Simulation summary

Within LDA on r2SCAN+rVV10 geometries, Pmn21-HfO2 (polar orthorhombic) as a freestanding (101) slab 5 cation layers thick (indexed on a 3.4 × 5.1 × 3.8 Å cell, bare, faces named by its polarization as cut) (remark: not checked against measurements; the film left that phase as it relaxed, and what it became depends on the search) is found to have a slab energy in excess of the bulk crystal divided by the total area of both surfaces of 1.764 J/m2, an E_rel (reference: bulk monoclinic P21/c) of 676.5 meV per cation and a vacuum level step across the film (positive-polarization side minus negative-polarization side) of -0.04 eV.
Within one-shot HSE06 on r2SCAN+rVV10 orbitals and geometries, a freestanding (011)-oriented Hf0.5Zr0.5O2 thin film 8 cation layers thick, cut from the ferroelectric orthorhombic Pca2_1 phase (polar axis c, Hf and Zr in alternate planes, 1×2 cell, with 1 × (OH⁻ added on the positive face and H⁺ added on the negative face) per 75 Å² cell) (remark: not checked against measurements; includes the effect of the field from its faces' net charge) is found to have a surface excess energy per unit area relative to the parent crystal and gaseous H2O at 0 K, averaged over both sides of 1.313 J/m2 and an energy measured from the monoclinic (P21/c) bulk and a reservoir of free H2O at 0 K of 450.1 meV per cation.
a freestanding (101)-oriented ZrO2 thin film 3 cation layers thick, cut from the ferroelectric orthorhombic Pca2_1 phase (polar axis c, bare, faces named by its polarization as cut) was studied in HSE06 on r2SCAN+rVV10 geometries (remark: not checked against measurements; the film left that phase as it relaxed, and what it became depends on the search), where its slab energy in excess of the bulk crystal divided by the total area of both surfaces equals 1.441 J/m2, its E_rel (reference: bulk monoclinic P21/c) equals 1174.4 meV per cation and its vacuum level step across the film (positive-polarization side minus negative-polarization side) equals 0.00 eV.